Simulation summary

RPBE ΔSCF on r2SCAN+rVV10 geometries predicts that a surface Ir atom (bonded to 9 Ir, and to N of the adsorbate; 0.2 Å above the adsorbate-free surface's top heavy atom) beside reacted N2O (split into N2 (on Ir) and O (on Ir)) on pristine Ir(111) (adsorption density 0.98 nm⁻²) (remark: other products may be lower) has an Ir 4f7/2 core-electron binding energy (CEBE) from EF on a scale anchored to one measured line of 60.88 eV and an Ir 4f7/2 BE shift from the substrate signal of 0.07 eV.